near-interface Ga dangling bond backed by three As, HfO2 on GaAs(110), 1.0 Å into the GaAs from interface 2, the lower (110) face of GaAs against HfO2, total charge 0, reaction: Ga• + H2O → Ga-OH + H | r2SCAN+rVV10 (remark: one path at one site in one model; the released atom ends up bonded, not free; the reactants have a lower arrangement; not checked against measurements) | energy of the initial state relative to the neutral dangling bond alone and H2O in the gas: -0.30 eV
a Si dangling bond (backed by two C and one O) near the interface of SiO2 on 3C-SiC(001), 0.8 Å into the 3C-SiC from interface 1, total charge 0, reaction: Si• + H2O → Si-OH + H | RPBE (remark: one path at one site in one model; the bonds that change differ from those named; not checked against measurements) | energy of the initial state relative to the neutral dangling bond alone and H2O in the gas: 0.31 eV
As dangling bond (back-bonded to two Ga and one In) near the Al2O3/In0.5Ga0.5As(110) interface, 1.0 Å into the In0.5Ga0.5As from interface 1, the upper (110) face of In0.5Ga0.5As against Al2O3, total charge 0, reaction: As• + H2O → As-OH + H | r2SCAN+rVV10 (remark: one path at one site in one model; the released atom ends up bonded, not free; an end point may not be fully relaxed; the path dips below its start; not checked against measurements) | energy of the initial state relative to the neutral dangling bond alone and H2O in the gas: -0.35 eV